{"formula": "orthorhombic Fe₄CoNi₂", "sg": "Fmm2", "case": "+1% (001) biaxial strain", "xc": "PBEsol", "mean atomic volume [A^3/atom]": 11.0}
{"formula": "orthorhombic Ti₃Mo", "sg": "Imma", "xc": "r2SCAN", "total-energy difference E − E_Immm [meV/atom]": 69.26}
{"formula": "orthorhombic TaMoPt₄", "sg": "Pmmm", "xc": "PBEsol", "mean atomic volume [A^3/atom]": 15.2}
{"formula": "Cu3BiTe4", "sg": "P-43m", "xc": "r2SCAN", "mean atomic volume [A^3/atom]": 28.7}